Simulation summary

formula; case; theory; remark; result
low-density amorphous InGaZnO4 (4.75 g/cm³); Ga atom (bonded to 4 O at 1.81 to 1.89 Å) (the 3rd highest in coupling of 4 such), pristine structure from quench run 8; r2SCAN with semicore states; "such values missed their lab check; a learned potential made the glass; the sign means little, as η is near 1"; C_Q (e²qQ/h) of ⁷¹Ga -10.1 MHz
In-Ga-Zn oxide (amorphous, 2:1:2 metal atomic ratio); "Zn atom (bonded to 4 O; 2.92 Å from the defect) at an O vacancy holding one H (charge +1; as H on metal; the missing O was bonded to 1 In, 1 Ga and 2 Zn; nearest metals Zn at 2.0 Å, Zn at 2.0 Å, Ga at 2.2 Å, In at 2.9 Å and Zn at 3.1 Å)"; LAK on r2SCAN geometries; "such values missed their lab check; a learned potential made the glass; includes a lasting rearrangement of the glass"; ⁶⁷Zn quadrupole coupling constant (C_Q) 11.2 MHz